Calculated properties

Formula	System	Theory	Remark	Initial state (IS) energy with the zero set at the noninteracting neutral dangling bond, gas-phase H2 and Si0.75Ge0.25 valence-band-edge hole [eV]
near-interface Ge dangling bond with two Si and one Ge back-bonds at SiO2 on strain-relaxed Si0.75Ge0.25(001)	1.4 Å into the Si0.75Ge0.25 from interface 1, total charge +1, reaction: Ge-H + H in a bond of the channel → bare Ge + H2	r²SCAN	one path at one site in one model; the reactants have a lower arrangement; the same calculation in HSE06 missed its lab check	0.35